DFT results

ordered AlP0.4As0.4Sb0.2 in No. 160 by MACE-MPA-0 (machine-learned potential) => C44 30.85 GPa, Poisson's ratio (Voigt–Reuss–Hill average) 0.314, HV (empirical estimate) 5.124 GPa, speed of sound (longitudinal, polycrystalline) 6.114 km s⁻¹, transverse acoustic velocity vT in polycrystalline form 3.186 km s⁻¹, elastic Debye temperature θD 371.8 K
ordered In0.25Ga0.25Al0.5Sb in No. 111 by PET-OMat-S+D3(BJ) (machine-learned potential) => C44 32.84 GPa, Poisson's ratio (Voigt–Reuss–Hill average) 0.284, HV (empirical estimate) 3.696 GPa, speed of sound (longitudinal, polycrystalline) 4.048 km s⁻¹, transverse acoustic velocity vT in polycrystalline form 2.224 km s⁻¹, elastic Debye temperature θD 236.4 K
GaCuCa2 in No. 225 by DFT-HSE06 => C44 34.67 GPa, Poisson's ratio (Voigt–Reuss–Hill average) 0.255, speed of sound (longitudinal, polycrystalline) 4.301 km s⁻¹, transverse acoustic velocity vT in polycrystalline form 2.467 km s⁻¹, elastic Debye temperature θD 282.0 K
HgSnN2 in I-42d by optB88-vdW => C44 59.55 GPa, Poisson's ratio (Voigt–Reuss–Hill average) 0.329, speed of sound (longitudinal, polycrystalline) 4.309 km s⁻¹, transverse acoustic velocity vT in polycrystalline form 2.178 km s⁻¹, elastic Debye temperature θD 283.1 K
FeSr2O2Cl2 in No. 139 by SevenNet-l3i5 (machine-learned potential) => C44 18.84 GPa, Poisson's ratio (Voigt–Reuss–Hill average) 0.282, speed of sound (longitudinal, polycrystalline) 4.528 km s⁻¹, transverse acoustic velocity vT in polycrystalline form 2.494 km s⁻¹, elastic Debye temperature θD 310.5 K
Zn2C in No. 194 by SevenNet-0 (machine-learned potential) => C44 12.18 GPa, Poisson's ratio (Voigt–Reuss–Hill average) 0.344, speed of sound (longitudinal, polycrystalline) 4.317 km s⁻¹, transverse acoustic velocity vT in polycrystalline form 2.105 km s⁻¹, elastic Debye temperature θD 294.3 K
Sn3Cu2Sc3 in No. 189 by PET-OMat-S (machine-learned potential) => C44 60.13 GPa, Poisson's ratio (Voigt–Reuss–Hill average) 0.272, speed of sound (longitudinal, polycrystalline) 4.435 km s⁻¹, transverse acoustic velocity vT in polycrystalline form 2.481 km s⁻¹, elastic Debye temperature θD 301.6 K
Al3RhSc3Si2 in No. 189 by MACE-MPA-0 (machine-learned potential) => C44 88.98 GPa, Poisson's ratio (Voigt–Reuss–Hill average) 0.223, speed of sound (longitudinal, polycrystalline) 6.956 km s⁻¹, transverse acoustic velocity vT in polycrystalline form 4.152 km s⁻¹, elastic Debye temperature θD 531.7 K
Cd3Hg2SeTe4 in R3m by DFT-PBEsol => C44 12.27 GPa, Poisson's ratio (Voigt–Reuss–Hill average) 0.353, speed of sound (longitudinal, polycrystalline) 3.041 km s⁻¹, transverse acoustic velocity vT in polycrystalline form 1.448 km s⁻¹, elastic Debye temperature θD 151.0 K
Rh3CuNi4 in P4/mmm by MACE-MPA-0 (machine-learned potential) => C44 128.1 GPa, Poisson's ratio (Voigt–Reuss–Hill average) 0.303, speed of sound (longitudinal, polycrystalline) 5.638 km s⁻¹, transverse acoustic velocity vT in polycrystalline form 2.998 km s⁻¹, elastic Debye temperature θD 430.3 K
PdPt8 in No. 139 by EAM (force field) => C44 78.87 GPa, Poisson's ratio (Voigt–Reuss–Hill average) 0.396, speed of sound (longitudinal, polycrystalline) 4.237 km s⁻¹, transverse acoustic velocity vT in polycrystalline form 1.759 km s⁻¹, elastic Debye temperature θD 240.3 K
Al6PAs5 in No. 115 by GFN1-xTB (tight binding) => C44 39.48 GPa, Poisson's ratio (Voigt–Reuss–Hill average) 0.311, HV (empirical estimate) 4.423 GPa, speed of sound (longitudinal, polycrystalline) 5.423 km s⁻¹, transverse acoustic velocity vT in polycrystalline form 2.839 km s⁻¹, elastic Debye temperature θD 339.4 K
RaPbWO6 in P312 by PET-MAD-S 1.6 (machine-learned potential) => C44 33.57 GPa, Poisson's ratio (Voigt–Reuss–Hill average) 0.314, speed of sound (longitudinal, polycrystalline) 3.929 km s⁻¹, transverse acoustic velocity vT in polycrystalline form 2.045 km s⁻¹, elastic Debye temperature θD 265.7 K
PdTiGe in No. 194 by PET-OMAD-S (machine-learned potential) => C44 52.19 GPa, Poisson's ratio (Voigt–Reuss–Hill average) 0.333, speed of sound (longitudinal, polycrystalline) 5.356 km s⁻¹, transverse acoustic velocity vT in polycrystalline form 2.683 km s⁻¹, elastic Debye temperature θD 364.3 K
Al3B2P5 in No. 160 by PET-MAD-S 1.6 (machine-learned potential) => C44 59.84 GPa, Poisson's ratio (Voigt–Reuss–Hill average) 0.223, HV (empirical estimate) 9.918 GPa, speed of sound (longitudinal, polycrystalline) 8.545 km s⁻¹, transverse acoustic velocity vT in polycrystalline form 5.105 km s⁻¹, elastic Debye temperature θD 654.7 K
ordered Hf0.75Ti0.25P in No. 156 by MACE-MPA-0 (machine-learned potential) => C44 131.0 GPa, Poisson's ratio (Voigt–Reuss–Hill average) 0.232, speed of sound (longitudinal, polycrystalline) 5.298 km s⁻¹, transverse acoustic velocity vT in polycrystalline form 3.130 km s⁻¹, elastic Debye temperature θD 399.4 K